First-principles data

Task: estimate the LDA on r²SCAN+rVV10 geometries result for (0001)-oriented wurtzite Al₀.₆₇Sc₀.₃₃N between shorted (110)-oriented molybdenum electrodes (8 cation planes thick, ordered alloy with zigzag chains of the rarer cation, bcc Mo strained to fit the film, abrupt single-domain model, with 1/3 H added for each outermost cation at its top interface, polarized away from the top interface) (remark: not checked against measurements; includes any change in the interface's reconstruction).
Answer: energy change from the stoichiometric interface (relative to H2 at 0 K, uncorrected) -0.22 eV per H added